First-principles data

Ni3Sn4 in C2/m, Ni3Sn4-type structure, axes b < c < a, β = 105°, in shear on (001) along [010], other stresses relaxed | r²SCAN | deformation energy (17% strain in shear): 97.3 meV atom⁻¹ | deformation energy (17.5% strain in shear): 102.6 meV atom⁻¹ | deformation energy (17.9% strain in shear): 107.3 meV atom⁻¹ | deformation energy (18.4% strain in shear): 110.7 meV atom⁻¹ | deformation energy (19.2% strain in shear): 114.2 meV atom⁻¹ | deformation energy (21% strain in shear): 119.8 meV atom⁻¹
monoclinic ZrO2 in P21/c, C on O's site next to Nb on Zr's site, charge +3, at a 3-fold site of O, C1 symmetry, atom: the defect's C, with 2 O, 1 Nb and 2 Zr as neighbours | r²SCAN | Einstein wavenumber ν̃_E in the stiffest direction with the remaining atoms held fixed: 853 cm⁻¹ | Einstein wavenumber along the intermediate principal axis (all other atoms fixed): 676 cm⁻¹ | lowest principal Einstein frequency of the atom with the rest of the lattice held fixed: 472 cm⁻¹
gaseous CaCl, name: calcium monochloride | binary-encounter-Bethe (BEB) theory on G0W0 levels//ωB97X-D3(BJ) (remark: not checked against measurements) | rate coefficient for ionization by electron impact (Maxwell–Boltzmann distribution, k_BT_e = 2 eV): 2.1e-15 m³/s | rate coefficient for ionization by electron impact (Maxwell–Boltzmann distribution, k_BT_e = 3 eV): 8.5e-15 m³/s | rate coefficient for ionization by electron impact (Maxwell–Boltzmann distribution, k_BT_e = 5 eV): 3.1e-14 m³/s | rate coefficient for ionization by electron impact (Maxwell–Boltzmann distribution, k_BT_e = 10 eV): 9.9e-14 m³/s
zircon-type hafnium silicate, phosphorus-titanium pair (P_{Si}–Ti_{Hf}), in its lowest form at each charge | HSE06 (remark: the supercell may bias an open shell's anisotropy; not checked against measurements) | ΔE_form at ε_vol = -1.5% (hydrostatic), q = -1, E_F at VBM: 63 meV | ΔE_form at ε_vol = +1.5% (hydrostatic), q = -1, E_F at VBM: -80 meV | strain-induced shift in formation energy under -2% in-plane biaxial strain on (001), q = -1, E_F = E_VBM: 102 meV | strain-induced shift in formation energy under +2% in-plane biaxial strain on (001), q = -1, E_F = E_VBM: -211 meV | change in defect formation energy at -1% strain under uniaxial stress along [100] for charge state -1, most favorable orientation, Fermi level at the VBM: 22 meV | change in defect formation energy at +1% strain under uniaxial stress along [100] for charge state -1, most favorable orientation, Fermi level at the VBM: -50 meV
β-Si3N4(0001) surface with 6.0 Cl atoms and 6.0 NH groups per nm², etch step (*N)2(*NH)SiCl + H2O(g) → (*N)2SiCl(OH)···*NH2 (H2O adding across the Si-N back bond (to *NH)), 1.50 nm² cell | RPBE//r2SCAN+rVV10 (remark: r2SCAN+rVV10 missed its lab check on barriers) | E_act (adsorbed reactants → TS): 2.21 eV | transition-state energy minus the sum of the isolated reactant energies: 2.23 eV
amorphous Ga-Zn oxide (Ga:Zn = 1:5), O atom (neighbours Ga at 1.92 Å (which has 3 O), Zn at 1.92 Å (4 O), Zn at 2.11 Å (4 O), Zn at 2.16 Å (5 O); 2.72 Å from the defect) at an O vacancy holding one H (charge -1; as H on metal; the missing O was bonded to 1 Ga and 2 Zn; nearest metals Ga at 1.5 Å, Zn at 1.5 Å, Zn at 1.9 Å, Zn at 3.1 Å and Zn at 3.2 Å) | r²SCAN (remark: not checked against measurements; a learned potential made the glass; it may ionize in a larger cell; metals trap two of the electrons, and in HSE06 such forms are almost never as stable as charge +1; without the cell's charged background, about 0.2 eV higher per unit of positive charge; with the core hole its sign may differ) | initial-state O 1s binding energy relative to the average for oxygen in the defect-free film: -0.18 eV | initial-state contribution to the O 1s binding energy shift, referenced to the same atom with no defect present: -0.40 eV
amorphous Ga-Zn-O with Ga:Zn = 1:1, Ga atom (with a share of the trapped electrons; neighbours O at 1.85, 1.96 and 2.06 Å; nearest metal Ga at 2.49 Å; 1.22 Å from the defect) at an O vacancy (charge 0; the missing O was bonded to 2 Ga and 2 Zn; nearest metals Ga at 1.2 Å, Ga at 1.6 Å, Zn at 2.4 Å, Zn at 2.4 Å and Zn at 3.4 Å) | HSE06 on r2SCAN geometries (remark: such values missed their lab check; a learned potential made the glass; the sign means little, as η is near 1) | ⁷¹Ga quadrupolar coupling constant C_Q: 24.7 MHz | electric field gradient asymmetry parameter: 0.98
α-cristobalite SiO2(101) with 4.9 single silanols per nm², C atom (in a molecule with no bond to the surface; bonded to 3 H and Si) of intact adsorbed SiHMe(OEt)2, coverage 0.61 per nm² | r2SCAN ΔSCF on r2SCAN+rVV10 geometries (remark: not checked against measurements) | core-level C 1s binding-energy shift (relative to C bonded to 3 H and Si in gaseous SiHMe(OEt)2): 0.16 eV | initial-state part of the C 1s shift (relative to C bonded to 3 H and Si in gaseous SiHMe(OEt)2): 0.82 eV | final-state (screening) part of the C 1s shift (relative to C bonded to 3 H and Si in gaseous SiHMe(OEt)2): -0.66 eV
otherwise clean GaP(110), reaction H2(g) + CH3* → H* + CH4(g) (exchange with a surface group; the molecule's H atom bonds to the surface group's C atom, and the rest of the molecule stays on the surface) at a surface Ga atom, a neighbouring P bears H, 1.25 nm² cell | rev-vdW-DF2//r2SCAN+rVV10 (remark: not checked against measurements) | energy of the activated complex with the isolated reactants taken as zero: 1.22 eV | activation barrier for the reverse reaction, starting from the adsorbed products: 1.40 eV
pristine platinum (111) substrate, surface Pt atom (bonded to 9 Pt, and to C of the adsorbate; 0.2 Å above the adsorbate-free surface's top heavy atom) beside the adsorbed product of the step InMe3 → InMe2* + Me*, coverage 0.94 per nm² | r2SCAN+rVV10 (remark: the program warned about the relaxation's electronic state; the product may have lower forms) | smallest bonded Pt–Pt distance: 2.77 Å | largest bond length d(Pt–Pt): 2.93 Å | d(Pt–C_ads): 2.05 Å
wurtzite AlN in P63mc, Be on Al's site next to Si on Al's site, charge +1, spin 1/2, about Cs symmetry, nucleus: Al with 4 N at 1.87 to 1.89 Å, 1.89 Å from the atom with the most spin | r2SCAN on HSE06 geometries | quadrupole coupling constant C_Q(²⁷Al): 4.12 MHz | Voronoi spin population of the atom: -0.002 electrons
the reaction H2O* → OH* + H* on Rh(211) precovered with 1.7 acac per nm², 1.78 nm² cell, acac: acetylacetonate | RPBE//rev-vdW-DF2 | activation barrier relative to the adsorbed reactant: 1.08 eV | activation barrier for the back reaction starting from separately adsorbed products: 1.23 eV
amorphous InGaZnO_x (In/Ga/Zn molar ratio 3/1/1), O atom (bonded to 2 In and 2 Ga; 3.83 Å from the defect) at an O vacancy holding two H (charge +2; as one H on metal and a hydroxyl; the missing O was bonded to 2 In and 1 Ga; nearest metals Ga at 1.7 Å, In at 2.3 Å, In at 2.9 Å, In at 3.3 Å and Zn at 3.4 Å) | r²SCAN (remark: such values missed their lab check; a learned potential made the glass; includes a lasting rearrangement of the glass) | ¹⁷O quadrupole coupling C_Q (eQV_zz/h): 3.03 MHz | electric field gradient asymmetry parameter: 0.62
a Si vacancy with added 3 H near the interface of Si3N4 on Si(001), 1.2 Å into the Si from interface 1 | r²SCAN (remark: one site in one model; includes a wider rearrangement of the stack; its rebonding leaves an atom further out short of a bond; not checked against measurements) | E_b relative to 3 free H atoms (positive if bound), at fixed charge q = 0: 8.27 eV
C dangling bond back-bonded to three Si atoms near the interface of SiO2 on the polar (0001) and (000-1) faces of 4H-SiC, 0.8 Å into the 4H-SiC from interface 2, the C face, (000-1), of 4H-SiC against SiO2, total charge 0, reaction: C-H + H2O → C-OH + H2 | HISS (remark: one path at one site in one model; not checked against measurements) | reaction energy, ΔE: 2.47 eV
a-InGaZnO4 cooled at a rate of 3 × 10¹² K/s, In atom (neighbours O at 2.17, 2.17, 2.20, 2.23 and 2.34 Å; H at 1.93 Å; nearest metal Ga at 3.05 Å; 1.93 Å from the defect) at an O vacancy holding two H (charge +2; as one H on metal and a hydroxyl; the missing O was bonded to 2 In and 2 Zn; nearest metals In at 2.1 Å, In at 2.1 Å, Zn at 2.2 Å, Zn at 2.5 Å and Ga at 3.4 Å) | r2SCAN ΔSCF (remark: not checked against measurements; a learned potential made the glass; without the cell's charged background, about 0.2 eV higher per unit of positive charge) | ΔBE(In 3d) relative to the In mean in the defect-free film: 0.57 eV